Computed values

compound & space group & case & functional & remark & maximum zone-center phonon frequency (no LO-TO splitting) [1/cm] \\
\hline
InBPSb & R3m & - & vdW-DF3-opt1 & without LO-TO splitting & 670 \\
chalcopyrite copper gallium ditelluride & I$\bar{4}$2d & [001] axis strained uniaxially by -0.75% & GGA-PBEsol & without LO-TO splitting & 206 \\
Na$_2$ZnSiS$_2$Se$_2$ & Fmm2 & -1.2% biaxial strain parallel to (010) & GGA-PBEsol & without LO-TO splitting & 490 \\
SrRhSn & P4/nmm & - & SevenNet-l3i5 (machine-learned potential) & without LO-TO splitting & 166 \\
CoFeB$_2$ & Amm2 & - & HSE & doubtful; without LO-TO splitting & 789 \\
Cs$_2$CaZn$_2$Se$_3$S & Cm & - & PET-OMat-S (machine-learned potential) & without LO-TO splitting & 242 \\
InAlPSb & R3m & [1$\bar{1}$00] axis strained by +2.4%, remaining dimensions unchanged & GGA-PBEsol & doubtful: differences from other cells or methods may come from unequal k-meshes, smearings or other settings; without LO-TO splitting & 411 \\
GaSnSb & P$\bar{3}$m1 & [1$\bar{1}$00] axis strained by +3%, remaining dimensions unchanged & r²SCAN & without LO-TO splitting & 239 \\